transition-state theory on optB88-vdW//r2SCAN+rVV10 run on bare TiN(100), reaction MoO2Cl2 → MoO2Cl* + Cl* at a full inhibitor layer of ethanethiol (bound by EtSH → C2H5S* + ½ H2; 5.0 per nm²), less one molecule per cell,, 1.78 nm² cell, gas at 10 Pa (remark: not checked against measurements; from a constrained structure, not a true saddle; its electronic state is in doubt; the inhibitors move aside, over an unknown barrier; with estimated vibrations) finished: Arrhenius activation energy of the reaction from the adsorbed state (400 °C) = 0.81 eV, log10 of the rate constant of the reaction from the adsorbed state in s⁻¹ (400 °C) = 7.1, log10 of the forward rate per site in s⁻¹, ignoring the reverse reaction (400 °C) = 4.2
HSE06 run on an O vacancy with added H near the interface of amorphous Al2O3 on amorphous InGaZnO4, 0.4 Å into the amorphous Al2O3 from interface 2 (remark: one site in one model; includes a wider rearrangement of the stack; an unsure charge correction; a lower structure may be missing; the passivant doesn't stay bonded at the defect; binding against interstitial H probably comes from the glass's unlike sites, not an attraction; not checked against measurements) finished: binding energy (positive if bound) relative to interstitial H 5.2 Å into the amorphous Al2O3 (Fermi level at mid-gap of amorphous InGaZnO4) = 0.68 eV
transition-state theory on HSE06-D3(BJ)//r2SCAN+rVV10 run on Si(111) with a monolayer of H (one on each outermost Si atom), etch step (*Si)SiH2Cl + HCl(g) → *SiH + SiH2Cl2(g) (HCl breaking the last Si-Si back bond), 1.15 nm² cell (remark: r2SCAN+rVV10 missed its lab check on barriers) finished: log10 of the rate of crossing the barrier in s⁻¹ (from the gas at 1 Torr, per free site, 25 °C) = -19.7, log10 of the rate of crossing the barrier in s⁻¹ (from the gas at 1 Torr, per free site, 250 °C) = -10.2, log10 of the rate of crossing the barrier in s⁻¹ (from the gas at 1 Torr, per free site, 600 °C) = -5.1, log10 of the rate constant of crossing the barrier in s⁻¹ (from the adsorbed state, 25 °C) = -14.1, log10 of the rate constant of crossing the barrier in s⁻¹ (from the adsorbed state, 250 °C) = -3.2
ωB97X-D3(BJ) run on gaseous SrMe⁺, singlet, cation of: methylstrontium finished: Sr-C distance = 2.416 Å
harmonic transition-state theory on rev-vdW-DF2 run on reaction ring-C6* → chain-C6* on Al/Rh-terminated RhAl(110), chain-C6: a chain of bare carbon atoms, ring-C6: a ring of bare carbon atoms (remark: this method missed its lab check on barriers) finished: log10 of the forward rate constant in s⁻¹ (200 °C) = 8.5, log10 of the forward rate constant in s⁻¹ (300 °C) = 9.4, log10 of the forward rate constant in s⁻¹ (400 °C) = 10.0, log10 of the backward rate constant in s⁻¹ (300 °C) = -5.1
B3LYP-D4/C-PCM run on the first transition state in the aqueous oxidation of the Ge-Si bond of GeH2(SiH3)-SiH3 (a cluster model of SiGe) by HO2⁻, 2 further explicit waters, etchant at 1 mol/L, multistep oxidation; at this point: Si-O forms (remark: the vibrations don't confirm a saddle) finished: Ge-Si distance (bond to the leaving group) = 2.384 Å, magnitude of the imaginary frequency = 29 cm-1
transition-state theory with Eckart tunneling on PW6B95-D3(BJ)//ωB97X-D3(BJ) run on ligand redistribution TiBr4(g) + SiH2Cl2(g) → TiBr3Cl(g) + SiH2BrCl(g) (remark: not checked against measurements) finished: log10 of the rate constant in cm³ molecule⁻¹ s⁻¹ (100 °C, high-pressure limit) = -28.1, log10 of the rate constant in cm³ molecule⁻¹ s⁻¹ (200 °C, high-pressure limit) = -25.2, log10 of the rate constant in cm³ molecule⁻¹ s⁻¹ (300 °C, high-pressure limit) = -23.3, log10 of the rate constant in cm³ molecule⁻¹ s⁻¹ (400 °C, high-pressure limit) = -21.9
r2SCAN+rVV10 run on VN(001)/w-AlN(0001)/VN(001) heterostructure under short-circuit boundary conditions, 8 cation planes thick, rock-salt VN strained to fit the film, abrupt single-domain model (remark: not checked against measurements) finished: mean out-of-plane polar cation-anion offset in the bulk = 0.59 Å
ωB97M-V/SMD//B3LYP-D4 with no outer waters run on aqueous [ZnCl2(H2O)2], tetrahedral, singlet finished: Wiberg bond order from Zn to Cl = 0.28, Wiberg bond order from Zn to water = 0.11
rev-vdW-DF2//r2SCAN+rVV10 run on bare Co(0001), reaction HfCl4 → HfCl3* + Cl* at a full inhibitor layer of butanethiol (bound by BuSH → C4H9S* + ½ H2; 6.1 per nm²), less one molecule per cell,, 1.47 nm² cell (remark: not checked against measurements) finished: reaction energy (from the separated reactants to the adsorbed products) = -0.23 eV
r2SCAN+rVV10 run on cubic zinc-blende GaN with 4.17% of the cations substituted by Sc, stress-free, one quasi-random Ga46Sc2N48 cell finished: lattice constant a = 4.505 Å
LAK on r2SCAN geometries run on amorphous In-Ga-Zn oxide (In:Ga:Zn = 1:4:1), Ga atom (neighbours O at 1.80, 1.82, 1.83 and 1.94 Å; nearest metal Ga at 3.13 Å; 2.49 Å from the defect) at interstitial H (charge +1; as a hydroxyl; nearest metals Ga at 2.5 Å, Zn at 2.5 Å, In at 3.0 Å, Ga at 3.4 Å and In at 3.4 Å) (remark: such values missed their lab check; a learned potential made the glass) finished: quadrupole coupling C_Q of ⁷¹Ga = 18.0 MHz, field-gradient asymmetry η = 0.44
HSE06 ΔSCF on r2SCAN+rVV10 geometries run on amorphous InGaZnO4 with 6.9 OH groups/nm², Zr atom (bonded to 3 N and 5 C, and to O of the surface) of intact adsorbed ZrCp(NMe2)3, coverage 0.86 per nm² (remark: not checked against measurements; one small patch, and a learned potential made the glass; the surface is metastable, as it has a lower form; at best metastable, as a reacted form is lower; less sure for a transition metal in a compound) finished: core-level Zr 3d5/2 binding-energy shift (relative to Zr bonded to 3 N and 5 C in gaseous ZrCp(NMe2)3) = 1.17 eV
harmonic transition-state theory on RPBE//rev-vdW-DF2 run on loss of chlorine from SiCl3N(C(CH3)(NCH3))(CH3)* to form SiCl2N(C(CH3)(NCH3))(CH3)* and Cl* on the Si-terminated (111) facet of NiSi2 (remark: the saddle is mainly another motion than the bond's breaking) finished: log10 of the backward rate constant in s⁻¹ (300 °C, per site at unit coverages) = -1.3, log10 of the reaction probability per collision from the gas (300 °C) = -19.4
r2SCAN + T-matrix and Boltzmann transport run on InP, gold-on-indium substitution, charge -2, no free-carrier scattering, 1e20 defects/cm³ (remark: this method missed its lab check on dopants that give free carriers; the defect's scattering is probably a little low) finished: lattice thermal conductivity at 300 K (free paths limited by boundaries to 20 nm) = 3.58 W/(m K), lattice thermal conductivity at 300 K (free paths limited by boundaries to 100 nm) = 7.45 W/(m K), lattice thermal conductivity at 300 K (free paths limited by boundaries to 1000 nm) = 13.3 W/(m K)
B2GP-PLYP-D3(BJ)//ωB97X-D3(BJ) run on gas-phase dissociative electron attachment e⁻ + SiF3(NEt2) → SiF3⁻ + NEt2 (remark: not checked against measurements) finished: thermochemical threshold energy at 0 K = 2.19 eV